Simulation summary

Compound  Symmetry  System  Functional  Lowest direct HSE06+G0W0 bandgap [eV]  Minimum direct gap minus fundamental gap (G0W0 on HSE06) [eV]
monoclinic Ag2HgSnTe2Se2  C2, no. 5  start: HSE06  G0W0@HSE06  0.57  0.00